Simulation summary

Compound  Symmetry  Case  Functional  Remark  Density of states within about 0.4 eV of the Fermi level [states/eV per atom]
orthorhombic Ti6InBi  Amm2, #38  neutral vacancy on the Ti sublattice (VTi) (site 3 of 4), 32-site supercell  r2SCAN+SOC  -  1.176
monoclinic LiYbW2O8  P2/c, #13  Br substitutional on O (BrO) (site 1 of 4), 1 out of 32  PBEsol  doubtful  1.541